First-principles data

Compound, Symmetry, Functional, Unscreened Drude plasma frequency ħω_p [eV], Minimum Drude plasma frequency over polarization directions [eV], Lowest bulk plasmon energy [eV], Interband absorption onset energy [eV], Width of the transparent region above the plasmon frequency [eV], Total solar absorptance of an opaque surface [%]
ZnSbN, Cm, r2SCAN+rVV10, 4.68, 0.04, 2.46, 0.45, 0.00, 55